Calculations on the neutral thorium self-interstitial (Th_{i}) in ThS2 (No. 225) (48 atoms per supercell) with DFT (PBEsol) yield a calculated widest gap near the Fermi level of 1.226 eV and a calculated gap between filled and empty levels of 0.719 eV.